DFT results

Al3Sc (scandium trialuminide) (Pm-3m, No. 221), Cl trapped at a vacancy of Sc, Cl at a site neighboring 12 Al | r²SCAN+rVV10 on rescaled r²SCAN geometries (remark: not checked against measurements) | interstitial Cl–vacancy binding energy without zero-point correction (positive = attractive) 2.62 eV | trapping energy of interstitial chlorine at the vacancy (positive if trapping is favourable, including r2SCAN zero-point energy) 2.63 eV
removal of one oxygen atom from an isolated F3NO molecule to leave NF3 | r²SCAN-D4//ωB97X-D3(BJ) (remark: not checked against measurements) | D_0 3.34 eV
α-quartz silicon(IV) oxide (P3_221, No. 154), interstitial Cu (Cu_i), M_tot = 1 μ_B at q = 0, M_tot = 0 μ_B at q = -1, metastable state at q = -1 | HSE06 (remark: one charge is never the lowest (negative U); such values missed their lab check) | PL FWHM (0 K, hole capture, initial charge -1) 0.63 eV
amorphous In-Ga-Zn oxide (In:Ga:Zn = 2:3:1), O atom (of a hydroxyl; neighbours Ga at 1.86 Å (which has 4 O), Ga at 2.18 Å (5 O); H at 0.990 Å; 0.99 Å from the defect) at interstitial H (charge -1; as a hydroxyl; nearest metals Ga at 2.5 Å, Ga at 2.6 Å, Ga at 2.6 Å, In at 2.9 Å and In at 2.9 Å) | HSE06 on r²SCAN geometries (remark: such values missed their lab check; a learned potential made the glass; it may ionize in a larger cell; metals trap two of the electrons, and in HSE06 such forms are almost never as stable as charge +1) | electric quadrupole coupling constant C_Q of the O-17 nucleus 5.14 MHz | η (EFG) 0.83